Computed values

formula  case  theory  remark  result
Al0.67Sc0.33N (wurtzite), In content 12.5% of cation sites  σ = 0, monodomain, single SQS configuration, Al26Sc16In6N48  DFT-LDA  not checked against measurements  piezoelectric constant e33 2.56 C/m²; piezoelectric constant e31 -0.76 C/m²; piezoelectric constant e15 -0.29 C/m²; piezoelectric constant e31,f of a clamped film -2.53 C/m²
Ga2O3 in the amorphous phase  O atom (neighbours Ga at 1.85 Å (which has 4 O), Ga at 1.88 Å (4 O), Ga at 2.08 Å (5 O); 2.62 Å from the defect) at an O vacancy holding one H (charge 0; as H on metal; the missing O was bonded to 3 Ga; nearest metals Ga at 1.7 Å, Ga at 1.8 Å, Ga at 2.1 Å, Ga at 3.4 Å and Ga at 3.4 Å)  LAK on r2SCAN geometries  a learned potential made the glass; this form is never the stable one in HSE06  net s spin on the atom (in its PAW sphere) 0.003 electrons; net p spin on the atom (in its PAW sphere) 0.032 electrons
aqueous-phase Si–Si bond scission by water (aided by H3PO4) in the SiH(SiH3)(OH)-SiH3 cluster model of Si  extra explicit waters: 3, etchant: 1 M, mechanism: associative  LC-ωPBE-D3(BJ)/SMD//B3LYP-D4  this method missed its lab check  Gibbs energy barrier at 25 °C (largest rise from the reactants or any minimum reached first) 115.6 kJ/mol; log10 of the Eyring rate per bond in s⁻¹ (25 °C, 1 mol/L of etchant) -7.5
amorphous oxide with a metal composition of In:Ga:Zn = 4:2:3  O atom (bonded to 1 In and 2 Ga; 3.15 Å from the defect) at an O vacancy (charge +2; the missing O was bonded to 1 In, 1 Ga and 1 Zn; nearest metals Zn at 2.1 Å, Ga at 2.4 Å, In at 2.5 Å, In at 3.0 Å and Zn at 3.0 Å)  r²SCAN  not checked against measurements; a learned potential made the glass; without the cell's charged background, about 0.2 eV higher per unit of positive charge; with the core hole its sign may differ  initial-state O 1s binding-energy shift (relative to its element's mean in the defect-free film) 0.10 eV; initial-state O 1s binding-energy shift (relative to the same atom without the defect) -0.10 eV
Mo(110) with 5.4 Cl/nm² on the terrace  etch step *MoO2Cl + *Cl → MoO2Cl2(g) (the Mo is an adatom, and takes Cl from the terrace), lateral cell area of 1.12 nm²  transition-state theory on RPBE//r2SCAN+rVV10  not checked against measurements; the products lie above the transition state  log10 of the rate constant of crossing the barrier in s⁻¹ (from the start of the path, 25 °C) 10.4; log10 of the rate constant of crossing the barrier in s⁻¹ (from the start of the path, 250 °C) 11.4; log10 of the rate constant of crossing the barrier in s⁻¹ (from the start of the path, 600 °C) 11.9
C_Si + H near the 4H-SiC/SiO2 interface (polar faces)  0.8 Å into the 4H-SiC from its (0001) silicon-face interface with SiO2 (interface 1)  TASK  one site in one model; a metastable level in HSE06; the passivant doesn't stay bonded at the defect; includes a wider rearrangement of the stack; its depth differs with its charge; the same calculation in HSE06 missed its lab check  transition level above valence band of 4H-SiC (+3/+2) 0.63 eV
InGaZnO4 in the amorphous phase  O atom (bonded to 3 Ga and 1 Zn; 2.65 Å from the defect) at an O vacancy holding one H (charge +1; as H on metal; the missing O was bonded to 1 In, 2 Ga and 1 Zn; nearest metals Ga at 1.9 Å, Zn at 2.1 Å, In at 2.3 Å, Ga at 2.5 Å and Ga at 2.9 Å)  r²SCAN  not checked against measurements; a learned potential made the glass; without the cell's charged background, about 0.2 eV higher per unit of positive charge; with the core hole its sign may differ  initial-state O 1s binding-energy shift (relative to its element's mean in the defect-free film) 0.27 eV; initial-state O 1s binding-energy shift (relative to the same atom without the defect) 0.10 eV
gaseous ReF4⁺  triplet, cation of: rhenium tetrafluoride  ωB97X-D3(BJ)  -  Re-F distance (center to ligand) 1.795 Å; smallest F-Re-F angle 109 degrees; largest F-Re-F angle 110 degrees
Al-doped HfO2/SiO2 on Si(001)  O atom (bonded to 2 Si at 1.60 to 1.67 Å with an angle of 137°; 3.2 Å from the defect's centre; 1.0 Å into the amorphous SiO2 from the Si/SiO2 interface at the channel's lower face) at a Si dangling bond (backed by three Si) (charge -1; 0.4 Å into the Si from the Si/SiO2 interface at the channel's lower face) in a stack  HSE06 ΔSCF  atoms' shifts narrowly missed their lab check; one small model of the interface  core-level O 1s binding-energy shift (relative to the same atom without the defect) -0.54 eV
α-In2Se3-structured Ga2S3 single layer  in a form with sixfold metals and the middle anion centred (AbCaB), on the polar form's lattice  DFT-LDA  not checked against measurements  energy relative to the polar form 324.22 meV per 5-atom cell
surface reaction CH3* → CH2* + H* on the Si-terminated MnP-type RhSi(011) surface (axes b < a < c)  -  harmonic transition-state theory on RPBE//rev-vdW-DF2  -  log10 of the forward rate constant in s⁻¹ (200 °C) -2.5; log10 of the forward rate constant in s⁻¹ (300 °C) 0.0; log10 of the forward rate constant in s⁻¹ (400 °C) 1.8; log10 of the backward rate constant in s⁻¹ (300 °C, per site at unit coverages) 8.9
gas-phase ion-pair formation e⁻ + HfCp2(NH2) → HfCp2⁺ + NH2⁻ + e⁻  -  ωB97M-V//ωB97X-D3(BJ)  not checked against measurements  thermochemical threshold energy at 0 K 9.19 eV